gas-phase dissociative ionization e⁻ + TeMe(NHMe) → TeMe + NHMe⁺ (rearranged) + 2 e⁻ | r²SCAN-D4//ωB97X-D3(BJ) (remark: not checked against measurements) | thermochemical threshold energy at 0 K 7.93 eV